Computed values

Within r²SCAN, Ca2Cu3Ga (space group R-3m) is found to have a formation energy of -0.20 eV per atom.

Within HSE, orthorhombic ScCoBC (space group Pmm2, #25) ((3,3) superlattice) is found to have a formation energy of -0.19 eV per atom.